Computed values

[optB88-vdW] alpha-quartz GeO₂, O-site N (NO), 16.7% N: net spin magnetization integrated over the cell = 1 μ_B, highest spin moment of any atom = 0.779 μ_B
[PBEsol] ScInN₂ (P4/mmm, no. 123), Sc-site Ti (TiSc), 1 in 8 (remark: doubtful): net spin magnetization integrated over the cell = 0.159 μ_B, highest spin moment of any atom = 0.065 μ_B
[r²SCAN] B₆N₅P (R3, no. 146), neutral B-on-P antisite (BP), 48-atom cell: net spin magnetization integrated over the cell = 1.999 μ_B
[PBEsol] Lu₄S₅O (C2, no. 5), S-site As (AsS) (site 3 of 3), 5% As: net spin magnetization integrated over the cell = 1 μ_B, highest spin moment of any atom = 0.343 μ_B
[PBEsol+D3(BJ)] AsPN₂F₄ (Cm, no. 8), N-site Si (SiN) (site 1 of 2), 1 in 6: net spin magnetization integrated over the cell = 1 μ_B, highest spin moment of any atom = 0.235 μ_B
[LDA] Sr3In6PbAs5 (P31m), close pair (remark: doubtful): net spin magnetization integrated over the cell = 0.001 μ_B
[PBEsol] HfO₂ (P4₂/nmc, no. 137), Hf-site La (LaHf), under +0.5% of biaxial strain in the (001) plane, 1 in 8: net spin magnetization integrated over the cell = 0.927 μ_B, highest spin moment of any atom = 0.077 μ_B
[PBEsol] KAgGeF₆ (F4̄3m, no. 216), Ge-site Al (AlGe), 1 in 4: net spin magnetization integrated over the cell = 0.999 μ_B, highest spin moment of any atom = 0.203 μ_B
[SCAN] SiO2 (C2), N substituting for O (site 5 of 5), 6.25% N: net spin magnetization integrated over the cell = 1 μ_B, highest spin moment of any atom = 0.595 μ_B
[optB86b-vdW] MgZnSiO₄ (Imma, no. 74), Si-site In (InSi), 1 in 8 (remark: doubtful): net spin magnetization integrated over the cell = 0.001 μ_B, highest spin moment of any atom = 0.000 μ_B
[HSE03] GeCrTe₃, Ge-site Al (AlGe) in a sheet, 1 in 6: net spin magnetization integrated over the cell = 17 μ_B, highest spin moment of any atom = 3.362 μ_B
[vdW-DF-cx] Ge₃SiO₈ (Cmmm, no. 65), O-site As (AsO) (site 3 of 3), 1 in 16: net spin magnetization integrated over the cell = 1 μ_B, highest spin moment of any atom = 0.539 μ_B